Calculated properties

According to r²SCAN + defect scattering theory, a germanium substitutional (Ge(Rh)) in Rh in Fm-3m has a Δρ_0/c in the dilute limit of 3.34 μΩ cm per at.%.

At the ωB97M-V/C-PCM//B3LYP-D4 level, the aqueous cleavage of the Si-N bond of Si(NH2)3-N(CH3)SiH3 (a cluster model of SiCN) by acid hydrolysis with H3O⁺ (3 further explicit waters, etchant at 1 mol/L, associative path) (remark: this method missed its lab check) shows a Gibbs energy of the seventh transition state relative to the separated reactants (Si-N breaks, 25 °C) of -57.5 kJ/mol and a Gibbs free energy of the product complex relative to the separated reactants at 25 °C of -142.5 kJ mol⁻¹.

At the r²SCAN+rVV10 level, GaN:Li,Nb (12.5 and 12.5 cat%, respectively), layered hexagonal structure with the layers fixed flat (unstressed, disorder represented by a single Ga36Li6Nb6N48 quasirandom cell) shows an average effective coordination number of Ga of 3.7, a mean bond length at Ga sites of 1.951 Å, an average effective coordination number of Nb of 4.0, a mean bond length at Nb sites of 1.974 Å, an average effective coordination number of Li of 3.8 and a mean bond length at Li sites of 2.055 Å.

According to r²SCAN (VASP), Sb on P's site at the intrinsic stacking fault on (111) in InP in F-43m (charge state 0) (remark: not checked against measurements; no larger than its uncertainty) has a change in the fault energy per 1% of sites (of the P sites, estimated for a dilute random solution) of 0.2 mJ/m².

According to HSE06+rVV10 on r²SCAN+rVV10 geometries, single Cr atom on freestanding 1T-HfSe2 monolayer with two Se vacancies at nearest sites on opposite faces (remark: not checked against measurements; the empty opening is metastable; assumes that the spin changes freely) has an activation energy for penetration of the sheet from the site where it lands of 1.13 eV.

At the B3LYP-D4/C-PCM level, the second intermediate in the aqueous cleavage of the Si-O bond of Si(OH)3-OSiH3 (a cluster model of SiO2) by water (helped by acetic acid) (3 further explicit waters, etchant at 1 mol/L, associative path; at this point: adduct) shows a Si(central)–O(leaving) bond length of 1.774 Å.

At the r²SCAN+rVV10 level, a shorted capacitor of polar (Pca21) Hf0.5Zr0.5O2 (001) between Mo(110) electrodes (8 cation planes thick, ordered alloy, bcc Mo strained to fit the film, abrupt single-domain model, polarization counted from cubic fluorite, with 1/2 N added for each outermost cation at its top interface) (remark: not checked against measurements) shows a difference in average electron barrier height of the two interfaces (polarization up minus down) of 0.11 eV, an energy difference between polarization states (up minus down) of -0.20 J/m² and a top-electrode voltage needed to cancel the built-in energy bias between the two polarities, to first order of 0.18 V.

At the PBE0-D3(BJ) level, the gas-phase reaction SiHMe(OEt)2 + NH3 → SiHMe(NH2)(OEt) + EtOH shows a magnitude of the imaginary frequency at the transition state of 1100 cm-1, a transition-state N-H bond length (bond being broken) of 1.232 Å, a transition-state Si-O bond length (bond being broken) of 2.027 Å, an O-H distance of the forming bond at the TS of 1.249 Å and a Si-N distance of the forming bond at the TS of 1.858 Å.

According to LAK on r²SCAN geometries, an O atom (bonded to 2 In, 1 Ga and 1 Zn; 3.72 Å from the defect) at interstitial H (charge +1; as a hydroxyl; nearest metals Zn at 2.4 Å, Zn at 2.6 Å, In at 2.7 Å, Ga at 3.0 Å and In at 3.0 Å) in amorphous InGaZnO4 quenched at 270 K/ps (remark: such values missed their lab check; a learned potential made the glass; includes a lasting rearrangement of the glass) has an electric quadrupole coupling constant C_Q of the O-17 nucleus of 1.79 MHz.

At the PBEsol ΔSCF on r²SCAN+rVV10 geometries level, a C atom (bonded to O and Ru, and to 3 Ru of the surface; one of 2 alike) of intact adsorbed RuCpEt(CO)2 on clean Ru(0001) (adsorption density 0.99 nm⁻²) (remark: its lab check passed, but had no case like this; at best metastable, as a reacted form is lower) shows a C 1s core-level binding energy (CLBE, Fermi-level reference, aligned to one measured peak) of 285.52 eV.

According to transition-state theory on RPBE//r²SCAN+rVV10, the reaction CH(CH3)2* → H* + C3H6(g) (β-hydride elimination; the group's β H atom goes to a surface Ge atom that is two bonds from its site) at the two atoms of one dimer (Ge-CH(CH3)2 and Ge-H) on otherwise clean Si(001)-2×1, with its top layer of Ge (2.36 nm² supercell) (remark: not checked against measurements; a spin crossing wasn't calculated; a state with two lone dangling bonds may have a lower, spin-polarized form; the products lie above the transition state) has a log₁₀(k/s⁻¹) for barrier crossing at 400 °C of 1.1, a log₁₀(k/s⁻¹) for barrier crossing at 600 °C of 3.9, a log₁₀(k/s⁻¹) for barrier crossing at 800 °C of 5.7 and a log₁₀(k/s⁻¹) for barrier crossing at 1000 °C of 6.9.

At the r²SCAN+rVV10 level, charge-compensated Gd/Ga co-doped polar orthorhombic Hf0.5Zr0.5O2 (Pca2_1) with Gd on 6.25% and Ga on 6.25% of cation sites and vacancies on 3.12% of O sites (zero external stress, single Hf14Zr14Gd2Ga2O62 SQS cell, concerted ferroelectric switching by O migration across the cation layers via Pbcm) (remark: includes an atom's hop to another site; 4f levels left out) shows a volume per cation site (TS) of 32.77 Å³ and a calculated energy band gap (at the transition state) of 4.07 eV.